Calculated properties

[r²SCAN+rVV10] Ba/Mo co-substituted ZrO₂ (monoclinic, P21/c) with cation fractions of 6.25% and 6.25%, respectively, stress-free, one quasi-random Zr28Ba2Mo2O64 cell (remark: not checked against measurements; the monoclinic phase is strongly distorted): calculated band-gap energy (counting any defect levels) = 2.4 eV
[r²SCAN] β-gallia in C2/m, No. 12, (Mg_Ga–V_O) defect complex, in its lowest form at each charge (remark: not checked against measurements): P_min (q = -1, EF at VBM), lowest principal value of the elastic dipole tensor Pij (P > 0 for expansion) = -6.9 eV, middle eigenvalue of the elastic dipole tensor, charge state -1, EF at the valence band maximum (positive for lattice expansion) = 1.2 eV, P_max(q = -1, EF = E_VBM), largest eigenvalue of the elastic dipole tensor (positive = expansion) = 2.9 eV
[HSE06-D3(BJ)//r²SCAN+rVV10] (110) surface of CuI, reaction Cu* + I* + pyridine(g) → Cu vacancy + CuI(py)(g) (py = pyridine) at a top Cu atom (originally bonded to 3 I), 1.52 nm² cell (remark: not checked against measurements; includes a rearrangement of the surface; the vacancy's form may be peculiar to r2SCAN+rVV10): overall reaction energy per removed atom = 2.58 eV
[transition-state theory on RPBE//r²SCAN+rVV10] otherwise H-saturated Si(001)(2×1), reaction SiH3CH3(g) → SiH3* + CH3* (dissociative adsorption) at the two atoms of one dimer (bare Ge and bare Ge), 2.36 nm² cell (remark: r2SCAN+rVV10 missed its lab check on barriers): log10 of the rate in s⁻¹ per unoccupied site for gas-phase reactant at 1 Torr crossing the barrier at 400 °C = -11.5, log10 of the rate in s⁻¹ per unoccupied site for gas-phase reactant at 1 Torr crossing the barrier at 600 °C = -8.3, log10 of the rate in s⁻¹ per unoccupied site for gas-phase reactant at 1 Torr crossing the barrier at 800 °C = -6.3, log10 of the rate in s⁻¹ per unoccupied site for gas-phase reactant at 1 Torr crossing the barrier at 1000 °C = -4.9
[r²SCAN+rVV10] lone Bi atom on otherwise adsorbate-free θ-TaN(0001) with Ta as the outermost layer (remark: this method missed its lab check on barriers; the slab's magnetism may be an artefact): lowest hopping diffusion barrier = 0.405 eV
[r²SCAN] amorphous In-Ga-Zn oxide (In:Ga:Zn = 1:1:4), O atom (bonded to 1 In, 1 Ga and 1 Zn; 3.44 Å from the defect) at an O vacancy holding one H (charge +1; as H on metal; the missing O was bonded to 1 Ga and 3 Zn; nearest metals Ga at 1.7 Å, Zn at 1.9 Å, Zn at 2.5 Å, Zn at 2.6 Å and Zn at 3.2 Å) (remark: not checked against measurements; a learned potential made the glass; includes a lasting rearrangement of the glass; without the cell's charged background, about 0.2 eV higher per unit of positive charge; with the core hole its sign may differ): initial-state O 1s core-level binding energy shift relative to the O average in the defect-free film = -0.55 eV, O 1s binding energy shift without final-state effects, relative to the same atom in the absence of the defect = -0.17 eV
[ωB97M-V/SMD//B3LYP-D4] Ge-Si bond breaking by HF₂⁻(aq) in SiGe modeled as a Ge(SiH₃)(OH)₂-SiH₃ cluster, 1 further explicit water, etchant at 1 mol/L, associative path (remark: this method missed its lab check; with so few waters the separated reactants lie too high, so the etchant seems too reactive): electronic energy of the pre-reaction complex with respect to the separated reactants = -42.6 kJ mol⁻¹, TS1 electronic energy relative to the free reactants (Ge-F bond forms) = -13.3 kJ mol⁻¹, Eel(INT1, adduct) − Eel(separated reactants) = -24.7 kJ mol⁻¹, electronic energy of the second intermediate (bond cleaved, new group on the central atom) relative to the separated reactants = 74.7 kJ mol⁻¹, ΔE‡ of TS3 for 3 H transfers, measured from the separated reactants = 86.3 kJ mol⁻¹, ΔEel(separated reactants → product complex) = -90.0 kJ mol⁻¹
[optB88-vdW//rev-vdW-DF2] HCHO* → HCO* + H* on the Al-terminated Al₃Ti(110) surface (remark: the same calculation in rev-vdW-DF2 missed its lab check): activation energy from the adsorbed reactant = 0.95 eV, energy of the activated complex relative to the reactant in the gas phase = -0.75 eV
[r²SCAN] FeB-type YNi in Pnma, No. 62, r2SCAN structure, axes b < c < a: G/A (ballistic) across (111) = 0.515 ×10¹⁵ S/m²
[HSE06] α-quartz silicon(IV) oxide, point defect Irᵢ, net spin 0 μB at charge -1 and 1 μB at charge -2, in a metastable form at charge -1: (1-/2-) double acceptor level above the valence band = 6.12 eV, (1-/2-) double acceptor level below the conduction band = 1.70 eV
[r²SCAN+rVV10] V_O at the 180° (010) DW in polar o-phase Hf₀.₅Zr₀.₅O₂ (Pca2_1), with the tetragonal pattern reversed and the polar layers in register, which is locally Pbca, cations ordered in planes that alternate along c, charge 0, defect at (0.25, 0.25, 0.25) of the non-polar parent's cell, 4-fold O site, one defect per 53 Å² of wall, wall moving with oxygen crossing the cation plane (remark: not checked against measurements): energy barrier for the DW to step through the point defect, easy direction of motion = 0.788 eV, activation energy for the domain wall to step through the defect (harder direction) = 0.790 eV, overall migration barrier of the domain wall past the defect in the easier direction = 0.788 eV, overall migration barrier of the domain wall past the defect in the harder direction = 0.790 eV, activation energy for motion of an equal area of pristine domain wall = 0.743 eV
[r²SCAN] tungsten silicide in I4/mmm, No. 139, C11b structure, under a constant hydrostatic pressure of 8 GPa, in shear on (110) along [1-11], other stresses relaxed, stress and strain counted from the hydrostatic state: true shear stress τ at γ = 21% = 32.9 GPa, true shear stress τ at γ = 24.5% = 33.7 GPa, true shear stress τ at γ = 28% = 32.8 GPa
[harmonic transition-state theory on optB88-vdW//rev-vdW-DF2] CH₂CH + O → CH₂C + OH reaction with all species adsorbed on Ni(111) (remark: the same calculation in rev-vdW-DF2 missed its lab check on barriers): base-10 logarithm of the per-site forward rate constant in s⁻¹ at 200 °C and unit coverages = 2.6, base-10 logarithm of the per-site forward rate constant in s⁻¹ at 300 °C and unit coverages = 4.5, base-10 logarithm of the per-site forward rate constant in s⁻¹ at 400 °C and unit coverages = 5.8, log₁₀(k_−1/s⁻¹), reverse step, per site with θ = 1 for each reacting adsorbate, T = 300 °C = 3.1
[scalar-relativistic Hartree-Fock] pair of neutral F and Ta atoms in vacuum, lowest electronic state found, relative to the separate atoms (remark: not checked against measurements; lacks spin-orbit coupling, which matters here): pair interaction energy at an interatomic distance of 1.4 Å = 2.658 eV, pair interaction energy at an interatomic distance of 1.5 Å = -0.885 eV
[PBE0-D3(BJ)//ωB97X-D3(BJ)] reaction SeF₄(g) + e⁻ → SeF₃⁺(g) + F⁻(g) + e⁻ (remark: not checked against measurements): thermochemical reaction threshold ΔE(0 K) = 9.39 eV
[r²SCAN on HSE06 geometries] β-trisilicon tetranitride, (B_Si–P_Si) defect complex, charge +1, spin 1/2, about C1 symmetry, nucleus: B with 4 N at 1.56 to 1.71 Å, part of the defect, 1.71 Å from the atom with the most spin (remark: in a test radical the isotropic part was over 25% off the all-electron value): isotropic hyperfine parameter a for ¹¹B = -15.8 MHz, b(¹¹B) (A∥ = a + 2b) = 1.47 MHz